Q: What does r2SCAN+rVV10 give for a shorted capacitor of polar (Pca21) Hf0.5Zr0.5O2 (001) between Mo-ended MoN(0001) electrodes (8 cation planes thick, ordered alloy, NiAs-type MoN strained to fit the film, abrupt single-domain model, polarization counted from cubic fluorite, planes counted from the interface that the polarization points away from) (remark: not checked against measurements; the electrode is strained by up to 8.1%)?
A: The out-of-plane polar cation-anion offset in cation plane 2 is 0.32 Å, the out-of-plane polar cation-anion offset in cation plane 3 is 0.33 Å, the out-of-plane polar cation-anion offset in cation plane 4 is 0.33 Å, the out-of-plane polar cation-anion offset in cation plane 5 is 0.33 Å, the out-of-plane polar cation-anion offset in cation plane 6 is 0.34 Å and the out-of-plane polar cation-anion offset in cation plane 7 is 0.33 Å.

Q: What does HSE06 give for a Cd atom occupying a C lattice site in 3C-SiC in F-43m (in the q = +4 charge state) (remark: from a small supercell, whose images affect the defect strongly; rough, as an atom is too loosely held to be harmonic)?
A: The on-site force constant of Cd (in any direction) is 10.0 eV/Å².